compound, space group, case, lab value, theory, theoretical band gap [eV]
ZnCdSb4, Pc, -, -, HSE06, 1.18
RaCd2Bi2, P-3m1, -, -, AM05+SOC, 0.00
BeCd₃S₂Se₂, No. 160, -, -, HSE06, 1.86
Sr2Hf3S8, C2/m, -, -, HSE06, 2.60
SSe₅Zr₃, No. 156, +2% biaxial strain parallel to (0001), -, DSH, 1.27
magnesium mercury zinc telluride (Mg₂Hg₂Zn₃Te₇), No. 160, -, -, HSE06, 1.25
cesium rubidium lithium iodide (CsRbLi₂I₄), No. 44, -2% biaxial strain parallel to (100), -, HSE06, 4.52
tellurium, No. 152, -, band gap 0.33 eV (298 K), WC, 0.44